Calculated properties

Task: estimate the r2SCAN result for MgSrNF (R3m, #160).
Answer: conduction-band effective mass 0.38 m_0

Q: What does TM give for FrK3Br4 (Cmmm)?
A: The conduction-band effective mass is 0.39 m_0.

Task: estimate the WC result for Pb₂SrHf₂O₇ (I4/mmm, #139).
Answer: conduction-band effective mass 0.62 m_0

Task: estimate the PBEsol result for PbSiS4 (I-4).
Answer: conduction-band effective mass 0.59 m_0

Task: estimate the SCAN result for LiHfRhSn (F4̄3m, #216).
Answer: conduction-band effective mass 2.20 m_0

Task: estimate the MS0 result for FrRb2Ag3P2 (R-3m).
Answer: conduction-band effective mass 0.34 m_0

Q: What does HLE17 give for RbMg₄SbBi₂ (P4/mmm, #123)?
A: The conduction-band effective mass is 0.30 m_0.

Q: What does PBEsol+U give for TiVSn₂O₈ (Immm, #71)?
A: The conduction-band effective mass is 4.59 m_0.

Task: estimate the vdW-DF-C09 result for ordered In₀.₅Al₀.₅P₀.₇₅Sb₀.₂₅ (Pmm2, #25).
Answer: conduction-band effective mass 0.11 m_0

Q: What does MVS give for Tl₃H₂F (I4/mmm, #139)?
A: The conduction-band effective mass is 0.34 m_0.

Task: estimate the vdW-DF2 result for Rb₅LiO₆ (Imm2, #44).
Answer: conduction-band effective mass 0.71 m_0

Task: estimate the N12 result for Mg₄OTe₃ (R3m, #160).
Answer: conduction-band effective mass 0.20 m_0

Task: estimate the HISS+SOC result for K₂YBiS₄ (P2/m, #10).
Answer: conduction-band effective mass 0.54 m_0

Task: estimate the MS1 result for GaAl3As3Bi (Pmm2).
Answer: conduction-band effective mass 0.08 m_0

Task: estimate the r2SCAN result for Ba₂Ca₂BiTe₂Br (I4/mmm, #139) (remark: doubtful).
Answer: conduction-band effective mass 0.38 m_0

Q: What does HSE06 give for ordered SnS₀.₄Se₀.₄Te₀.₂ (R3m, #160)?
A: The conduction-band effective mass is 0.17 m_0.